Simulation summary

Q: What does DFT-PBEsol give for intermetallic Fe4CoNi5 (space group P4/mmm) (on the lattice of Fe4CoPt5)?
A: The DOS within ~0.2 eV of E_F is 0.958 states/eV per atom, the degree of spin polarisation around E_F is -62.19 % and the max. atomic spin moment m_s is 2.925 μB.